Calculated properties

Task: estimate the PBEsol on HSE06 geometries result for the Sc_Ga–Zn_Ga center in gallium nitride (charge 0, spin 1/2, about Cs symmetry, nucleus: Ga with 4 N at 1.94 to 1.95 Å, 4.43 Å from the atom with the most spin, mean of 2 alike) (remark: the sign means little, as η is near 1).
Answer: nuclear quadrupole coupling constant (NQCC) of gallium-69 -2.04 MHz

Q: What does r2SCAN on HSE06 geometries give for the Fe_Ga–Mg_Ga center in monoclinic gallium oxide (charge -1, spin 5/2, on the Ga site with 6 O at a mean 2.00 Å and the Ga site with 6 O at a mean 2.00 Å, about C1 symmetry, nucleus: Ga with 4 O at 1.81 to 1.87 Å, 3.26 Å from the atom with the most spin)?
A: The nuclear quadrupole coupling constant (NQCC) of gallium-69 is -16.8 MHz and the spin-up minus spin-down electron count in the atom's Voronoi cell is 0.011 electrons.